First-principles data

DFT-LDA gives LaPd2As2 (I4/mmm) (+2% biaxial strain in the (001) plane, other dimensions held) a D(E) averaged from about 0.2 eV below to about 0.2 eV above EF of 0.329 states/eV per atom, an E_strained − E_unstrained of 11.66 meV per atom and a mean biaxial stress (tension positive) of 4.740 GPa.